First-principles data

With HSE06 hybrid DFT, we obtain for Ba3SrO8 in Fmmm an average bond length from Ba to its 8 closest atoms of 2.718 Å.
Calculations on BaCaRu2O6 in Pmn2_1, #31 with DFT (PBEsol) yield an average bond length from Ba to its 8 closest atoms of 2.684 Å.
With r2SCAN meta-GGA, we obtain for BaPbAl4O8 in Pm, #6 an average bond length from Ba to its 8 closest atoms of 2.878 Å and an average bond length from Pb to its 8 closest atoms of 2.880 Å.